Calculated properties

When the MoB/β-Ga2O3(001) metal-semiconductor junction is calculated with r2SCAN with HSE06 band edges (remark: this method failed its lab check), the n-type SBH is 0.35 eV and the p-type SBH is 3.84 eV.

When Pd2Si(11−21) (Fe2P type) covered by Ni(001) is calculated with r2SCAN+rVV10 (remark: this method failed its lab check), the interfacial work of separation is 4.00 J/m2, the work of adhesion (capped at twice the metal surface energy) is 4.00 J/m2 and the equilibrium contact angle is 68 deg.

When the Ni2Si/6H-SiC(000-1) metal-semiconductor junction is calculated with r2SCAN with HSE06 band edges (remark: this method failed its lab check), the n-type SBH is 0.81 eV and the p-type SBH is 2.10 eV. Measurements on Ni2Si on SiC (4H) find a Schottky barrier for holes of 0.75 eV (1e+20 carriers per cm³, annealed ohmic contact, Al-implanted p-type (Al concentration given), thermionic field emission fit, contact resistivity vs temperature). Measurements on Ni2Si on SiC (6H) find a Schottky barrier for electrons of 1.3 eV (film, low-doped epitaxial layer).

When WSi-terminated W5Si3(110) (W5Si3 type) covered by TiN(001) is calculated with r2SCAN+rVV10, the interfacial work of separation is 2.60 J/m2, the work of adhesion (capped at twice the metal surface energy) is 2.60 J/m2, the equilibrium contact angle is 63 deg and the interfacial separation is 2.09 Å.

We ran r2SCAN+rVV10 on the cubic Gd2O3(110)/orthorhombic Sb2S3(100) interface and found that its interfacial work of separation is 0.63 J/m2, its shortest distance across the interface is 2.01 Å and its interface dipole potential is -1.31 eV.

We ran r2SCAN with HSE06 band edges on crystalline Ru3W on an a-Al2O3 substrate, with 2 O/nm² at the interface (remark: a learned potential made the glass; doubtful) and found that its p-type SBH is 3.846 eV.

We ran r2SCAN+rVV10 with HSE06 band edges on tetragonal InGaSb2(100) [zincblende (110)] on top of cubic GaSb(110) (remark: not checked against measurements) and found that its valence band discontinuity ΔE_v (positive if higher in the film) is 0.10 eV and its conduction band discontinuity ΔE_c (positive if higher in the film) is -0.40 eV.

We ran r2SCAN+rVV10 on the cubic SrHg(111)/orthorhombic AlInN2(010) [wurtzite (10-10)] interface (remark: this method failed a lab check: work of separation) and found that its interfacial work of separation is 1.89 J/m2.

When tetragonal ZnGeAs2(110) on top of tetragonal InGaP2(112) [zincblende (110)], coincidence cell 2 is calculated with r2SCAN+rVV10 with dielectric-dependent hybrid r2SCAN band edges (remark: not checked against measurements), the valence band discontinuity ΔE_v (positive if higher in the film) is 0.50 eV and the conduction band discontinuity ΔE_c (positive if higher in the film) is -0.42 eV.

We ran r2SCAN+rVV10 on Sc-terminated ScB2(11−21) (aluminium diboride type) covered by Au(001) and found that its interfacial work of separation is 2.81 J/m2, its work of adhesion (capped at twice the metal surface energy) is 2.79 J/m2, its equilibrium contact angle is 0 deg and its interfacial separation is 1.54 Å.

We ran r2SCAN+rVV10 with HSE06 band edges on I-42d CdSnP2(110) on I-42d CuInSe2(110) (remark: not checked against measurements) and found that its valence band discontinuity ΔE_v (positive if higher in the film) is -0.07 eV and its conduction band discontinuity ΔE_c (positive if higher in the film) is 0.38 eV.

We ran r2SCAN+rVV10 on the orthorhombic CaAg(010)/monoclinic Y2SiO5(11-1) interface (remark: this method failed a lab check: work of separation) and found that its interfacial work of separation is 1.23 J/m2.

We ran r2SCAN+rVV10 on the tetragonal TiAl(110)/cubic Rb3AuO(100) interface and found that its interface dipole potential is 2.68 eV.

We ran r2SCAN+rVV10 with HSE06 band edges on SiO2(100) (P4_12_12) on top of rhombohedral Ba2BiSbO6(11-20) and found that its valence band discontinuity ΔE_v (positive if higher in the film) is -2.84 eV and its conduction band discontinuity ΔE_c (positive if higher in the film) is 2.01 eV.

When interfacial Se_Si in the graded model of SiO2 on Si(001) (at a coverage of 1.69 × 10¹⁴ atoms cm⁻²) is calculated with r2SCAN (remark: another sort of site lies lower; energies inside the oxide are probably several eV too high; a lone dopant may differ; an idealized interface; this method failed its lab check), the energy change on moving the impurity from the main interface site to the Si site in the bulk of SiO2 is 8.11 eV and the energy change on moving the impurity from the main interface site to the O site in the bulk of SiO2 is -0.86 eV.

When Lu on CdTe(001) is calculated with r2SCAN with HSE06 band edges (remark: this method failed a lab check: a barrier's change between two contacts on one III–V crystal; this method failed a lab check: a barrier's change between two nitrides or other such compounds on Si or Ge), the n-type SBH is -0.09 eV and the p-type SBH is 1.33 eV.

We ran r2SCAN+rVV10 on the orthorhombic Nb2C(100)/tetragonal ZrO2(001) interface and found that its shortest distance across the interface is 1.99 Å and its interface dipole potential is -0.72 eV.

When monolayer WSSe (Se side down) on Bi(0001) is calculated with r2SCAN+rVV10 with HSE06 band edges (remark: this method failed a lab check: a barrier's change between two contacts, against spectra), the n-type SBH is 0.549 eV and the p-type SBH is 1.381 eV.

When the VB2/Si(111) metal-semiconductor junction is calculated with r2SCAN, the interfacial energy per unit area (γ_int) is 1.52 J/m2.

When the tetragonal RuO2(100)/cubic Dy2O3(110) interface is calculated with r2SCAN+rVV10 with HSE06 band edges (remark: this method failed a lab check: a barrier's change between two metals on one substrate; 4f levels left out), the n-type SBH is 2.84 eV and the p-type SBH is 2.65 eV.

When the Ge/AlAs0.9375Sb0.0625 interface on Ge(110) is calculated with HSE06 + SOC (remark: this method failed a lab check: barrier for electrons), the conduction band discontinuity ΔE_c (positive if higher in the second layer) is -0.033 eV.

We ran r2SCAN+rVV10 with HSE06 band edges on cubic AlAs(110) on top of tetragonal Ga2AsP(100) [zincblende (110)], coincidence cell 3 (remark: this method missed its lab check) and found that its valence band discontinuity ΔE_v (positive if higher in the film) is -0.38 eV and its conduction band discontinuity ΔE_c (positive if higher in the film) is -0.16 eV.

We ran r2SCAN+rVV10 on the tetragonal CaWO4(001)/cubic KF(100) interface and found that its interfacial work of separation is 0.61 J/m2, its shortest distance across the interface is 2.31 Å and its interface dipole potential is 2.08 eV.

When crystalline TaTiC2 on amorphous HfO2 with 4.5 O/nm² between them is calculated with r2SCAN (remark: a learned potential made the glass; this method failed its lab check), the Φ_m,eff is 3.634 eV.